Computed values

Compound  Space group  Case  Theory  Remark  Result
alpha-Si3N4  P31c  Ir on Si's site, on the 6c site with 4 N neighbours at a mean 1.74 Å, in the growth that favours it most, with chemical potentials relative to the elements of -0.07 eV for Ir and -1.6 eV for Si  r2SCAN with HSE06 band edges  not checked against measurements  formation energy with Fermi level at valence band top (charge +1) 3.54 eV; formation energy with Fermi level at valence band top (charge 0) 5.85 eV; formation energy with Fermi level at valence band top (charge -1) 9.24 eV; formation energy with Fermi level at valence band top (charge -2) 13.57 eV; formation energy with Fermi level in mid gap 5.85 eV
4H-SiC  P63mc  Fe on Si's site, on the 2b site with 4 C neighbours at a mean 1.89 Å, in the growth that favours it most, with chemical potentials relative to the elements of -0.1 eV for Fe and -0.59 eV for Si  r2SCAN with HSE06 band edges  not checked against measurements  formation energy with Fermi level at valence band top (charge +2) 2.01 eV; formation energy with Fermi level at valence band top (charge +1) 2.36 eV; formation energy with Fermi level at valence band top (charge 0) 3.27 eV; formation energy with Fermi level at valence band top (charge -1) 4.69 eV; formation energy with Fermi level at valence band top (charge -2) 7.81 eV; formation energy with Fermi level in mid gap 3.12 eV
alpha-quartz GeO2  P3_121, no. 152  Ru dopant on a Ge site, at the chemical-potential limit giving the lowest formation energy, Δμ(Ru) = 0 eV, Δμ(Ge) = -1.69 eV (elemental references)  r2SCAN with HSE06 band edges  not converged with the cell's size; an unsure finite-size correction; not checked against measurements  formation energy with Fermi level at valence band top (charge +4) -2.17 eV; formation energy with Fermi level at valence band top (charge +3) -2.25 eV
ordered Sc0.125Al0.875N  Cm, no. 8  As dopant on an Al site, ordered alloy, Wyckoff position 2a, neighbors: 4 N, mean distance 1.91 Å, optimal growth conditions for incorporation on this site, element-referenced chemical potentials As: 0 eV, Al: -2.23 eV  r2SCAN with HSE06 band edges  the host itself is unstable; the chemical potentials are unsure; not checked against measurements  formation energy with Fermi level at valence band top (charge +2) -2.26 eV; formation energy with Fermi level at valence band top (charge +1) 0.91 eV; formation energy with Fermi level at valence band top (charge 0) 3.69 eV; formation energy with Fermi level at valence band top (charge -1) 8.02 eV; formation energy with Fermi level at valence band top (charge -2) 12.21 eV; formation energy with Fermi level in mid gap 3.09 eV
t-HfO2  -  Si dopant on an O site, at the chemical-potential limit giving the lowest formation energy, Δμ(Si) = 0 eV, Δμ(O) = -4.77 eV (elemental references)  r2SCAN with HSE06 band edges  an unsure finite-size correction; not checked against measurements  formation energy with Fermi level at valence band top (charge +6) -21.62 eV; formation energy with Fermi level in mid gap -2.52 eV
zinc-blende InAs  F-43m  Sn on In's site, in the growth that favours it most, with chemical potentials relative to the elements of -0.18 eV for Sn and -0.72 eV for In  r2SCAN+rVV10 with HSE06 band edges  not checked against measurements  formation energy with Fermi level at valence band top (charge +1) -0.52 eV; formation energy with Fermi level in mid gap -0.31 eV
HfZrO4  Cmmm  interstitial Si, in the growth that favours it most, with chemical potentials relative to the elements of -0.02 eV for Si  r2SCAN with HSE06 band edges  a lower state may be missing; the host itself is unstable; the chemical potentials are unsure; not checked against measurements  formation energy with Fermi level at valence band top (charge +2) -3.93 eV; formation energy with Fermi level at valence band top (charge +1) 1.17 eV; formation energy with Fermi level at valence band top (charge 0) 5.46 eV; formation energy with Fermi level at valence band top (charge -1) 9.93 eV; formation energy with Fermi level at valence band top (charge -2) 13.95 eV; formation energy with Fermi level at valence band top (charge -3) 18.73 eV
quartz (SiO2)  P3_221, no. 154  interstitial N, chemical potentials referenced to the elemental phases  hybrid DFT (HSE06)  a lower state may be missing; not checked against measurements  formation energy with Fermi level at valence band top (charge -1) 9.43 eV; formation energy with Fermi level at valence band top (charge -3) 22.00 eV
wurtzite CdS  P6_3mc, no. 186  Ti dopant on a Cd site, at the chemical-potential limit giving the lowest formation energy, Δμ(Ti) = -1.85 eV, Δμ(Cd) = -0.01 eV (elemental references)  r2SCAN+rVV10 with HSE06 band edges  not checked against measurements  formation energy with Fermi level at valence band top (charge +2) -1.74 eV; formation energy with Fermi level at valence band top (charge +1) -0.62 eV; formation energy with Fermi level at valence band top (charge 0) 1.37 eV; formation energy with Fermi level in mid gap 0.49 eV
zinc-blende AlAs  -  Cl dopant on an As site, at the chemical-potential limit giving the lowest formation energy, Δμ(Cl) = -2.37 eV, Δμ(As) = -1.25 eV (elemental references)  r2SCAN with HSE06 band edges  not checked against measurements  formation energy with Fermi level at valence band top (charge +2) -0.03 eV; formation energy with Fermi level at valence band top (charge +1) 1.55 eV; formation energy with Fermi level at valence band top (charge 0) 2.96 eV; formation energy with Fermi level at valence band top (charge -1) 5.43 eV; formation energy with Fermi level at valence band top (charge -2) 7.58 eV; formation energy with Fermi level in mid gap 2.06 eV
ordered PbZr0.5Ti0.5O3  R3m, no. 160  C dopant on an O site, 9b lattice site, coordination shell of 1 zirconium, 1 titanium and 1 lead atoms, mean distance 2.19 Å, atoms exchanged with pure elemental reservoirs  hybrid DFT (HSE06)  not checked against measurements  formation energy with Fermi level at valence band top (charge +4) -2.29 eV; formation energy with Fermi level at valence band top (charge -2) 11.68 eV
tetragonal perovskite BaTiO3  -  Mg dopant on a Ba site, at the chemical-potential limit giving the lowest formation energy, Δμ(Mg) = -4.85 eV, Δμ(Ba) = -5.65 eV (elemental references)  r2SCAN with HSE06 band edges  the perfect host is probably unstable at 0 K; not checked against measurements  formation energy with Fermi level at valence band top (charge +2) 0.42 eV; formation energy with Fermi level at valence band top (charge 0) 1.55 eV; formation energy with Fermi level in mid gap 1.55 eV
rhombohedral GeTe  -  Cu dopant on a Ge site, at the chemical-potential limit giving the lowest formation energy, Δμ(Cu) = -0.2 eV, Δμ(Ge) = 0 eV (elemental references)  r2SCAN+rVV10 with HSE06 band edges + a hydrogenic model with r2SCAN's band mass  not checked against measurements  formation energy with Fermi level at valence band top (charge 0) 0.47 eV
wurtzite AlN  P63mc  Sc on Al's site, in the growth that favours it most, with chemical potentials relative to the elements of -1.31 eV for Sc and -0.21 eV for Al  r2SCAN with HSE06 band edges  not checked against measurements  formation energy with Fermi level at valence band top (charge 0) 1.25 eV; formation energy with Fermi level at valence band top (charge -1) 6.99 eV; formation energy with Fermi level at valence band top (charge -2) 13.35 eV; formation energy with Fermi level in mid gap 1.25 eV
cubic Sc2O3  Ia-3  W on Sc's site, on the 8a site with 6 O neighbours at a mean 2.12 Å, with the pure elements as reservoirs  hybrid DFT (HSE06)  a hybrid suits this metal reservoir poorly; not checked against measurements  formation energy with Fermi level at valence band top (charge -1) 12.06 eV
C  Fd-3m, no. 227  Mo on a lattice site, chemical potentials referenced to the elemental phases  hybrid DFT (HSE06)  not converged with the cell's size; a hybrid suits this metal reservoir poorly; not checked against measurements  formation energy with Fermi level at valence band top (charge -1) 16.06 eV